First-principles data

amorphous phase of In-Ga-Zn-O with 2:1:3 cation stoichiometry, random atom, defect-free; r²SCAN ΔSCF (remark: not checked against measurements; a learned potential made the glass); site-averaged Ga 2p CLS (14 sites, site BE minus mean Ga BE in the defect-free film): 0.02 eV; lowest Ga 2p core-level shift among 14 sites, relative to the mean Ga 2p binding energy of the defect-free film: -0.30 eV; XPS binding-energy shift of Ga 2p from the gallium average in the defect-free film (highest value among 14 sites): 0.33 eV; 1σ of the Ga 2p CLS (N = 14 sites): 0.20 eV; mean Ga 2p core-level binding-energy shift over the 9 sites bonded to 4 O (relative to the Ga mean in the defect-free film): 0.09 eV; mean Ga 2p core-level binding-energy shift over the 5 sites bonded to 5 O (relative to the Ga mean in the defect-free film): -0.09 eV
amorphous In-Ga-Zn oxide (In:Ga:Zn = 1:3:6), Ga atom (with a share of the trapped electrons; neighbours O at 1.89, 1.93 and 1.95 Å; nearest metal Zn at 2.55 Å; 2.29 Å from the defect) at interstitial H (charge -1; as a hydroxyl; nearest metals Ga at 2.3 Å, Zn at 2.3 Å, Zn at 2.6 Å, Zn at 2.7 Å and Zn at 2.8 Å); LAK ΔSCF on r²SCAN geometries (remark: not checked against measurements; a learned potential made the glass; metals trap two of the electrons, and in HSE06 such forms are almost never as stable as charge +1; without the cell's charged background, about 0.2 eV higher per unit of positive charge); E_B(Ga 2p) − ⟨E_B(Ga 2p, defect-free film)⟩: -0.47 eV
amorphous In-Ga-Zn oxide (In:Ga:Zn = 1:3:2), Ga atom (neighbours O at 1.83, 1.83 and 1.94 Å; H at 1.55 Å; nearest metal Zn at 2.78 Å; 1.55 Å from the defect) at interstitial H (charge -1; as H on metal; nearest metals Ga at 1.6 Å, Zn at 2.3 Å, Zn at 2.4 Å, Ga at 2.7 Å and Zn at 3.1 Å); LAK ΔSCF on r²SCAN geometries (remark: not checked against measurements; a learned potential made the glass; usually not the lowest form at this charge; without the cell's charged background, about 0.2 eV higher per unit of positive charge); E_B(Ga 2p) − ⟨E_B(Ga 2p, defect-free film)⟩: -0.13 eV
amorphous gallium zinc oxide with an atomic Ga:Zn ratio of 2:1, Ga atom (with a share of the trapped electrons; neighbours O at 1.89, 1.91 and 1.94 Å; nearest metal Ga at 2.72 Å; 1.71 Å from the defect) at an O vacancy (charge 0; the missing O was bonded to 2 Ga and 1 Zn; nearest metals Ga at 1.5 Å, Ga at 1.7 Å, Zn at 2.6 Å, Zn at 3.2 Å and Ga at 3.6 Å); HSE06 ΔSCF on r²SCAN geometries (remark: not checked against measurements; a learned potential made the glass); E_B(Ga 2p) − ⟨E_B(Ga 2p, defect-free film)⟩: -0.04 eV
beta-Ga2O3, (C_O–Sn_Ga) defect complex, charge -1, on the O site with 4 Ga at 1.87 to 2.07 Å and the Ga site with 6 O at 1.94 to 2.07 Å, atom: Ga with 1 C at 1.93 Å and 5 O at 1.93 to 2.43 Å, 1.9 Å from the defect; HSE06 ΔSCF on r²SCAN geometries (remark: such values missed their lab check, which had only other elements); Ga 2p binding energy shift with respect to the corresponding site in the pristine bulk: -1.10 eV; Ga 2p core-level binding energy shift relative to the average over Ga sites in the perfect crystal: -1.14 eV
amorphous phase of In-Ga-Zn-O with 2:3:1 cation stoichiometry, Ga atom (with a share of the trapped electrons; neighbours O at 1.85, 1.90 and 1.93 Å; nearest metal Ga at 2.44 Å; 1.69 Å from the defect) at an O vacancy (charge 0; the missing O was bonded to 1 In and 2 Ga; nearest metals Ga at 1.7 Å, Ga at 1.8 Å, In at 2.6 Å, In at 3.2 Å and Zn at 3.5 Å); HSE06 ΔSCF on r²SCAN geometries (remark: not checked against measurements; a learned potential made the glass); E_B(Ga 2p) − ⟨E_B(Ga 2p, defect-free film)⟩: -0.16 eV
amorphous indium gallium oxide with an atomic In:Ga ratio of 2:1, nearest metal to an H on metal at interstitial H (charge -1); r²SCAN ΔSCF (remark: not checked against measurements; a learned potential made the glass; without the cell's charged background, about 0.2 eV higher per unit of positive charge; some sites aren't minima in HSE06; some sites include a lasting rearrangement of the glass; most sites probably have a lower form); Ga 2p core-level shift (CLS) averaged over 11 Ga sites and referenced to the mean Ga binding energy in the defect-free film: -0.33 eV; Ga 2p BE shift vs. the defect-free film's Ga mean (lowest of 11 Ga sites): -0.63 eV; highest Ga 2p core-level shift among 11 Ga sites, relative to the mean Ga 2p binding energy of the defect-free film: 0.00 eV; Ga 2p XPS binding energy shift from the gallium average of the defect-free film, mean of the 5 sites coordinated to 3 O and 1 H: -0.32 eV; Ga 2p XPS binding energy shift from the gallium average of the defect-free film, mean of the 5 sites coordinated to 4 O and 1 H: -0.28 eV
amorphous Ga-Zn oxide (Ga:Zn = 1:2), Ga atom (with a share of the trapped electrons; neighbours O at 1.84, 1.88 and 2.14 Å; nearest metal Ga at 2.56 Å; 1.49 Å from the defect) at an O vacancy holding one H (charge -1; as H on metal; the missing O was bonded to 3 Ga; nearest metals Ga at 1.5 Å, Ga at 1.9 Å, Ga at 2.0 Å, Zn at 2.5 Å and Zn at 3.4 Å); HSE06 ΔSCF on r²SCAN geometries (remark: not checked against measurements; a learned potential made the glass; it may ionize in a larger cell; metals trap two of the electrons, and in HSE06 such forms are almost never as stable as charge +1; without the cell's charged background, about 0.2 eV higher per unit of positive charge); E_B(Ga 2p) − ⟨E_B(Ga 2p, defect-free film)⟩: -1.18 eV
amorphous gallium zinc oxide with an atomic Ga:Zn ratio of 5:1, Ga atom (neighbours O at 1.83, 1.85 and 1.90 Å; H at 1.56 Å; nearest metal Ga at 2.94 Å; 1.56 Å from the defect) at an O vacancy holding one H (charge +1; as H on metal; the missing O was bonded to 2 Ga and 1 Zn; nearest metals Ga at 1.7 Å, Zn at 2.0 Å, Ga at 2.5 Å, Ga at 2.8 Å and Ga at 3.2 Å); LAK ΔSCF on r²SCAN geometries (remark: not checked against measurements; a learned potential made the glass; without the cell's charged background, about 0.2 eV higher per unit of positive charge); E_B(Ga 2p) − ⟨E_B(Ga 2p, defect-free film)⟩: -0.01 eV
amorphous phase of In-Ga-Zn-O with 3:2:1 cation stoichiometry, Ga atom (neighbours O at 1.84, 1.84 and 1.88 Å; H at 1.65 Å; nearest metal In at 3.18 Å; 1.65 Å from the defect) at an O vacancy holding two H (charge 0; as two H on metals; the missing O was bonded to 2 In, 1 Ga and 1 Zn; nearest metals Zn at 1.7 Å, Ga at 2.0 Å, In at 2.8 Å, In at 2.8 Å and In at 3.2 Å); HSE06 ΔSCF on r²SCAN geometries (remark: not checked against measurements; a learned potential made the glass; includes a lasting rearrangement of the glass); E_B(Ga 2p) − ⟨E_B(Ga 2p, defect-free film)⟩: 0.05 eV
amorphous indium gallium oxide with an atomic In:Ga ratio of 1:2, Ga atom (neighbours O at 1.84, 1.86 and 1.88 Å; H at 1.59 Å; nearest metal Ga at 2.97 Å; 1.59 Å from the defect) at an O vacancy holding one H (charge +1; as H on metal; the missing O was bonded to 3 Ga; nearest metals Ga at 1.9 Å, Ga at 1.9 Å, Ga at 2.6 Å, In at 3.2 Å and Ga at 3.3 Å); r²SCAN ΔSCF (remark: not checked against measurements; a learned potential made the glass; without the cell's charged background, about 0.2 eV higher per unit of positive charge); E_B(Ga 2p) − ⟨E_B(Ga 2p, defect-free film)⟩: -0.11 eV
amorphous Ga-Zn oxide (Ga:Zn = 1:1), Ga atom (neighbours O at 1.79, 1.83, 1.89 and 1.99 Å; nearest metal Zn at 2.76 Å; 2.69 Å from the defect) at an O vacancy (charge +2; the missing O was bonded to 2 Ga and 1 Zn; nearest metals Ga at 1.8 Å, Zn at 2.5 Å, Ga at 2.6 Å, Ga at 2.7 Å and Ga at 3.4 Å); LAK ΔSCF on r²SCAN geometries (remark: not checked against measurements; a learned potential made the glass; includes a lasting rearrangement of the glass; without the cell's charged background, about 0.2 eV higher per unit of positive charge); E_B(Ga 2p) − ⟨E_B(Ga 2p, defect-free film)⟩: 0.99 eV
amorphous In-Ga-Zn oxide (In:Ga:Zn = 1:4:1), Ga atom (neighbours O at 1.85, 1.89, 1.94 and 2.00 Å; H at 1.63 Å; nearest metal Ga at 3.09 Å; 1.63 Å from the defect) at interstitial H (charge -1; as H on metal; nearest metals Ga at 1.6 Å, Zn at 1.8 Å, Ga at 2.8 Å, Ga at 2.9 Å and Ga at 3.0 Å); r²SCAN ΔSCF (remark: not checked against measurements; a learned potential made the glass; usually not the lowest form at this charge; without the cell's charged background, about 0.2 eV higher per unit of positive charge); E_B(Ga 2p) − ⟨E_B(Ga 2p, defect-free film)⟩: -0.91 eV
GaAs, (Sn_Ga–V_As) defect complex, charge 0, atom: Ga with 3 As at 2.48 to 2.70 Å and 1 Ga at 2.78 Å, 2.0 Å from the defect; HSE06 ΔSCF on r²SCAN geometries (remark: such values missed their lab check, which had only other elements; one k-point can split like atoms by about 0.3 eV); Ga 2p core-level shift (CLS) referenced to the ideal bulk crystal: -0.21 eV
amorphous SiO2 on amorphous InGaZnO4, Ga atom (bonded to 4 O at 1.78 to 1.93 Å; 4.3 Å from the defect's centre; 1.1 Å into the amorphous InGaZnO4 from the interface) at C on O's site with added H (charge +5; 5.2 Å into the amorphous InGaZnO4 from the interface) in a stack; PBEsol ΔSCF on HSE06 geometries (remark: atoms' shifts narrowly missed their lab check; one small model of the interface; includes a wider rearrangement of the stack; an unsure alignment; atoms move off their sites); Ga 2p BE shift (reference: mean peak position inside the amorphous InGaZnO4, defect absent): 0.74 eV; Ga 2p core-level shift in the initial-state approximation, relative to the average for atoms inside the amorphous InGaZnO4 in the absence of the defect: 0.54 eV; core-hole screening part of the gallium 2p XPS peak shift from the mean position inside the defect-free amorphous InGaZnO4 layer: 0.20 eV
alpha-Al2O3 (space group R-3c), (Ga_Al–La_Al) defect complex, charge 0, atom: Ga with 6 O at 1.88 to 2.07 Å, part of the defect; PBEsol ΔSCF on r²SCAN geometries (remark: such values missed their lab check, which had only other elements); Ga 2p XPS chemical shift vs. Ga on the Al site (q = 0): -0.12 eV